C6H8Br4Hg2N2 (P-1), in the C6H8Cl4Hg2N2 lattice by optB88-vdW (remark: doubtful) → hole effective mass (harmonic mean over directions) 1.376 m₀
AuLi3Cl4 (R3m) by DFT (PBEsol) (remark: doubtful) → hole effective mass (harmonic mean over directions) 3.418 m₀
Pb2CaTe3 (Immm), +1% uniaxial deformation along [010] by DFT (PBEsol) → hole effective mass (harmonic mean over directions) 0.149 m₀, strain-induced change in total energy 1.050 meV/atom, stress along the uniaxial loading direction (positive for tension) 1.080 GPa
Pb2SiS4 (P21/m) by DFT (PBEsol) (remark: doubtful: two programs disagree under PBEsol) → hole effective mass (harmonic mean over directions) 0.544 m₀
Li3SbSSe3 (R3m) by hybrid DFT (HSE06) (remark: doubtful) → hole effective mass (harmonic mean over directions) 1.740 m₀
C3HClTe3 (P21/c), at p = 6 GPa by DFT (LDA) → hole effective mass (harmonic mean over directions) 0.883 m₀
ordered Mg0.25Zn0.75Se0.5Te0.5 (P3m1) by DFT (PBEsol) → hole effective mass (harmonic mean over directions) 0.298 m₀
tetragonal perovskite HfSrO3, -1.5% uniaxial deformation along [110] by GLLB-SC (remark: doubtful) → hole effective mass (harmonic mean over directions) 2.947 m₀